First-principles data

Compound; Space group; Case; Functional; Remark; Formation energy E_f [eV]
Ti2WMoAl12; I4/mmm; neutral titanium vacancy (VTi), relative to the pure elements, supercell of 32 atoms; PBEsol; -; 2.86
Y2Ru3Ni; R-3m; neutral H interstitial, 24-atom cell, from the pure elements; PET-OMat-S (machine-learned potential); -; 0.12
Li2Si; R-3m; neutral Li interstitial, 24-atom cell, Si-rich; PBEsol; -; -0.39
Na2FeZnAs2; P-4m2; neutral iron-on-arsenic antisite defect (FeAs), relative to the pure elements, supercell of 24 atoms; PET-OMat-S (machine-learned potential); not the ground state; 2.77
TiNb3Al2C2; P3m1; neutral titanium vacancy (VTi), relative to the pure elements, supercell of 32 atoms; PBE; -; 4.81
Ti2Mo2CN; I-4m2; neutral Mo vacancy, 30-atom cell, from the pure elements; r2SCAN; doubtful: it includes the strain energy of another functional's geometry; 2.12
TiHfCN; R3m; neutral carbon vacancy (VC), relative to the pure elements, supercell of 28 atoms; rev-vdW-DF2; doubtful: it includes the strain energy of another functional's geometry; 1.66
MoGeSi; I4mm; neutral carbon in an interstitial position (C_i), relative to the pure elements, supercell of 27 atoms; PBE; -; 3.75
AlNbN2; R-3m; neutral nitrogen vacancy (VN), relative to the pure elements, supercell of 28 atoms; SevenNet-l3i5 (machine-learned potential); -; 2.72
Co2PtNi; Pmmm; neutral carbon in an interstitial position (C_i), relative to the pure elements, supercell of 32 atoms; r2SCAN; doubtful: it includes the strain energy of another functional's geometry; 1.95
In3NPAs; P3m1; neutral nitrogen-on-phosphorus antisite defect (NP) (site 2 of 2), relative to the pure elements, supercell of 36 atoms; MACE-MPA-0 (machine-learned potential); -; 0.90
MoO3; Pnna; neutral oxygen interstitial (O_i), 32-atom cell, Mo-rich growth conditions; PBEsol; -; 3.99